Computed values

At the HSE06-D3(BJ)//r²SCAN+rVV10 level, the reaction O-H* + Mo(cht)(CO)3 → O-Mo(CO)3(cht·H)* (Mo(cht)(CO)3 = tricarbonyl(cycloheptatriene)molybdenum) at a full inhibitor layer of trimethoxy(propyl)silane (bound by Si(nPr)(OMe)3 + H* → SiC5H13O2* + CH4O; 2.8 per nm²) on amorphous SiO₂ with 4.1×10¹⁴ OH/cm² (lateral cell area: 1.45 nm²) (remark: not checked against measurements; from a constrained structure, not a true saddle; one patch of a glass that a learned potential made; the slab has a lower form) shows a transition-state energy (relative to the separated reactants) of 2.51 eV, an activation barrier (from the adsorbed state) of 3.14 eV and a shift of the transition-state energy by the inhibitor (inhibited less uninhibited surface, each at its best site) of 2.54 eV.
According to rev-vdW-DF2//r²SCAN+rVV10, the reaction Ru(cymene)(chd) → C16H21Ru* + H* (by C-H scission; Ru(cymene)(chd) = (1,3-cyclohexadiene)(p-cymene)ruthenium) at a full inhibitor layer of bis(dimethylamino)dimethylsilane (bound by SiMe2(NMe2)2 → SiC6H17N2* + ½ H2; 1.9 per nm²) on bare ruthenium(0001) (lateral cell area: 1.57 nm²) (remark: not checked against measurements; an unconfirmed saddle; the inhibitors move aside, over an unknown barrier) has a transition-state energy (relative to the separated reactants) of 1.64 eV, an activation barrier (from the adsorbed state) of 2.28 eV and a shift of the transition-state energy by the inhibitor (inhibited less uninhibited surface, each at its best site) of 3.47 eV.
At the r²SCAN on r²SCAN+rVV10 geometries level, the reaction Si-C + NH3 → Si-NH2 + H-C of one molecule with one Si-C bond in amorphous hydrogenated silicon carbonitride (a-SiCN:H) containing 39 at.% hydrogen (Si₃₆N₂₂C₂₈H₅₄ model) (single typical site: bond length 1.9 Å, Si under attack with 1 N and 3 C neighbors, departing C with 1 H and 3 Si neighbors and angles to the bond of 104°, 110° and 121°) (remark: barely checked against measurements; the glass is a bond-switching model; probably about 0.2 eV too low, to judge by coupled cluster on molecules) shows a transition-state energy (relative to the free gas and the empty glass) of 2.96 eV and an activation barrier (from the molecule's lowest state beside the bond) of 2.56 eV.
According to r²SCAN on r²SCAN+rVV10 geometries, the reaction Si-C + H2O → Si-OH + H-C of one molecule with one Si-C bond in amorphous silicon oxycarbide with 9% C and no H (modelled as Si42C10O64) (at one 1.89 Å bond picked as typical, with the attacked Si bonded to 2 O and 2 C, and the leaving C to 4 Si at angles of 84°, 103° and 112° to the bond) (remark: barely checked against measurements; the glass is a bond-switching model; probably about 0.2 eV too low, to judge by coupled cluster on molecules) has a transition-state energy (relative to the free gas and the empty glass) of 2.63 eV and an activation barrier (from the molecule's lowest state beside the bond) of 2.40 eV.
At the optB88-vdW//r²SCAN+rVV10 level, the reaction MoCl5 → MoCl4* + Cl* at a full inhibitor layer of pivalic acid (bound by tBuCOOH + OH* → C5H9O2* + H2O; 3.6 per nm²) on amorphous Al2O3 with 7.2 OH per nm² (1.11 nm² cell) (remark: not checked against measurements; from a constrained structure, not a true saddle; one patch of a glass that a learned potential made; the slab has a lower form) shows a transition-state energy (relative to the separated reactants) of 3.10 eV, an activation barrier (from the adsorbed state) of 3.67 eV and a shift of the transition-state energy by the inhibitor (inhibited less uninhibited surface, each at its best site) of 4.69 eV.
According to rev-vdW-DF2//r²SCAN+rVV10, the reaction O-[C4H12NSi]* + MoCl5 → O-MoCl4* + [C4H12NSi]Cl at a full inhibitor layer of bis(dimethylamino)dimethylsilane (bound by SiMe2(NMe2)2 + H* → SiC4H12N* + C2H7N; 1.7 per nm²) on amorphous HfO₂ with 6.7×10¹⁴ OH/cm² (lateral cell area: 1.19 nm²) (remark: not checked against measurements; an unconfirmed saddle; one patch of a glass that a learned potential made; other bonds change too) has a transition-state energy (relative to the separated reactants) of -0.01 eV and an activation barrier (from the adsorbed state) of 0.58 eV.
According to HSE06-D3(BJ)//r²SCAN+rVV10, the reaction O-H* + Si(OEt)4 → O-Si(OEt)3* + EtOH (first ligand exchange) on a-InGaZnO₄ surface, OH coverage 6.9 nm⁻² (1.16 nm² slab cell) (remark: r2SCAN+rVV10 missed its lab check on barriers; one patch of a glass that a learned potential made) has a transition-state energy (relative to the separated reactants) of -0.64 eV, a reverse barrier (from the adsorbed products) of 1.29 eV and an overall barrier (largest rise from any state to a later one, desorption included) of 0.77 eV.
According to optB88-vdW//r²SCAN+rVV10, the reaction O-H* + Si(nPr)(OMe)3 → O-Si(nPr)(OMe)2* + MeOH (Si(nPr)(OMe)3 = trimethoxy(propyl)silane) on TiN(111) with θ(O) = 1 at the next N sites and θ(H) = 1/3 on top of the O (lateral cell area: 0.93 nm²) (remark: r2SCAN+rVV10 missed its lab check on barriers) has a transition-state energy (relative to the separated reactants) of -0.42 eV.
According to rev-vdW-DF2//r²SCAN+rVV10, the reaction WCl5 → WCl4* + Cl* at a full inhibitor layer of aniline (bound by aniline → C6H6N* + ½ H2; 2.0 per nm²), less one molecule per cell, on bare W(110) (1.48 nm² cell) (remark: not checked against measurements) has a transition-state energy (relative to the separated reactants) of -5.85 eV, an activation barrier (from the adsorbed state) of 0.22 eV and a reaction energy (from the separated reactants to the adsorbed products) of -6.16 eV.
According to HSE06-D3(BJ)//r²SCAN+rVV10, the reaction [C5H7O2]* + WCl5 → Cl* + [C5H7O2]WCl4 at a full inhibitor layer of acetylacetone (enol) (bound by Hacac + NH2* → C5H7O2* + NH3; 3.4 per nm²), less one molecule per cell, on amorphous Si₃N₄ surface with 4.3 NH₂ nm⁻² and 4.3 NH nm⁻² (lateral cell area: 1.16 nm²) (remark: not checked against measurements; its edge-sharing tetrahedra may be unusually reactive; one patch of a glass that a learned potential made; the slab has a lower form) has a transition-state energy (relative to the separated reactants) of 1.99 eV, an activation barrier (from the adsorbed state) of 3.64 eV, a reaction energy (from the separated reactants to the adsorbed products) of -0.37 eV and a reaction energy (from the separated reactants to the separated products) of -0.82 eV.
At the ωB97M-V//r²SCAN+rVV10 level, the reaction Ge2H6 → GeH2(GeH3)* + H* on Si₀.₅Ge₀.₅(100)(2×1) at 1 ML Cl coverage (one Cl on each dimer atom) (lateral cell area: 1.22 nm²) (remark: r2SCAN+rVV10 missed its lab check on barriers; one random arrangement of the alloy) shows a transition-state energy (relative to the separated reactants) of 1.60 eV.
According to optB88-vdW//r²SCAN+rVV10, the reaction Mo(NtBu)2(NMe2)2 → Mo(NtBu)(NMe2)2* + NtBu* (Mo(NtBu)2(NMe2)2 = bis(tert-butylimido)bis(dimethylamido)molybdenum) at a full inhibitor layer of aniline (bound by aniline → C6H6N* + ½ H2; 2.6 per nm²), less one molecule per cell, on bare Mo(110) (1.54 nm² cell) (remark: not checked against measurements) has a transition-state energy (relative to the separated reactants) of 0.65 eV, an activation barrier (from the adsorbed state) of 1.86 eV, a shift of the transition-state energy by the inhibitor (inhibited less uninhibited surface, each at its best site) of 4.87 eV and a reaction energy (from the separated reactants to the adsorbed products) of 0.52 eV.
According to r²SCAN+rVV10, the reaction Si-N + HCl → Si-Cl + H-N of one molecule with one Si-N bond in amorphous SiOCN with 11% H (modelled as Si40O40N18C10H14) (at one 1.74 Å bond picked as typical, with the attacked Si bonded to 3 O and 1 N, and the leaving N to 1 H and 2 Si at angles of 107° and 139° to the bond) (remark: barely checked against measurements; the glass is a bond-switching model; probably about 0.2 eV too low, to judge by coupled cluster on molecules; the attacked bond doesn't fully break) has a transition-state energy (relative to the free gas and the empty glass) of 1.43 eV and an activation barrier (from the molecule's lowest state beside the bond) of 1.94 eV.
According to rev-vdW-DF2//r²SCAN+rVV10, the reaction Ru(EtCp)2 → Ru(EtCp)* + EtCp* (Ru(EtCp)2 = bis(ethylcyclopentadienyl)ruthenium) at a full inhibitor layer of 3-hexyne (bound by hexyne → C6H9* + ½ H2; 3.4 per nm²) on bare cobalt(0001) (lateral cell area: 1.47 nm²) (remark: not checked against measurements; a surface atom is drawn up, over an unknown barrier; from a constrained structure, not a true saddle) has a transition-state energy (relative to the separated reactants) of 5.44 eV, an activation barrier (from the adsorbed state) of 6.08 eV and a shift of the transition-state energy by the inhibitor (inhibited less uninhibited surface, each at its best site) of 5.83 eV.
According to HSE06-D3(BJ)//r²SCAN+rVV10, the reaction N-H* + MoCl5 → N-MoCl4* + HCl at a full inhibitor layer of (dimethylamino)trimethylsilane (bound by SiMe3(NMe2) + H* → SiC3H9* + C2H7N; 2.5 per nm²), less one molecule per cell, on a-Si₂N₂O with NH₂, OH and NH surface densities of 1.7, 3.4 and 3.4 nm⁻² (lateral cell area: 1.18 nm²) (remark: not checked against measurements; its edge-sharing tetrahedra may be unusually reactive; one patch of a glass that a learned potential made; the slab has a lower form) has a transition-state energy (relative to the separated reactants) of 0.16 eV, a shift of the transition-state energy by the inhibitor (inhibited less uninhibited surface, each at its best site) of 0.83 eV, a reaction energy (from the separated reactants to the adsorbed products) of -0.43 eV and a reaction energy (from the separated reactants to the separated products) of -0.19 eV.
At the rev-vdW-DF2//r²SCAN+rVV10 level, the reaction [C4H9O3P]H* + Ru(EtCp)2 → [C4H9O3P]Ru(EtCp)* + EtCpH (Ru(EtCp)2 = bis(ethylcyclopentadienyl)ruthenium) at a full inhibitor layer of butylphosphonic acid (bound by BuPO3H2 + OH* → PC4H10O3* + H2O; 4.7 per nm²), less one molecule per cell, on amorphous Ta₂O₅ with 4.7×10¹⁴ OH/cm² (lateral cell area: 1.27 nm²) (remark: not checked against measurements; from a constrained structure, not a true saddle; one patch of a glass that a learned potential made; the reference layer relaxed to a lower form; the slab has a lower form) shows a transition-state energy (relative to the separated reactants) of 0.38 eV and an activation barrier (from the adsorbed state) of 1.07 eV.
According to rev-vdW-DF2//r²SCAN+rVV10, the reaction C5H7O2* + NH3 → Hacac + NH2* at a full inhibitor layer of acetylacetone (enol) (bound by Hacac → C5H7O2* + ½ H2; 2.7 per nm²) on bare copper(111) (lateral cell area: 1.48 nm²) (remark: r2SCAN+rVV10 missed its lab check on layers' densities and losses; other bonds change too) has a transition-state energy (relative to the separated reactants) of 0.28 eV, a reaction energy (from the separated reactants to the adsorbed products) of 0.13 eV, a reaction energy (from the separated reactants to the separated products) of 0.57 eV and a desorption energy of the gaseous product of 0.44 eV.